Q: What does DFT (PBE) give for Pt2AgNiSi4 (Pm)?
A: The average of the 10 shortest interatomic distances from the Ag site is 2.776 angstrom.